* LaInS3 (Pnma), temperature: 300: HSE lattice thermal cond. κ_latt ∥ c (T = 300 K, HSE06, Boltzmann eq.) 1.62 W/m-K